Computed values

At the HSE06 level, Si on Ge's site next to a vacancy of Ge in rutile GeO2 (P42/mnm) (charge -2, spin 1, about C1 symmetry, nucleus: Ge with 6 O at 1.85 to 1.91 Å, 1.91 Å from the atom with the most spin) shows a nuclear quadrupole coupling constant CQ of ⁷³Ge of 14.0 MHz, a ηQ of 0.25, an atomic spin population (Voronoi partitioning) of -0.008 electrons, a local s-channel spin population (PAW-sphere projection) of -0.004 electrons, a net p-electron spin within the atom's projector augmented-wave sphere of -0.008 electrons and a d-orbital spin population in the atom's PAW sphere of -0.001 electrons.